Crystal & Space group & Theory & Near-Fermi-level density of states (DOS, window half-width ≈ 0.4 eV) [states/eV per atom] \\
\hline
AlGeY & No. 139 & rev-vdW-DF2 & 0.428 \\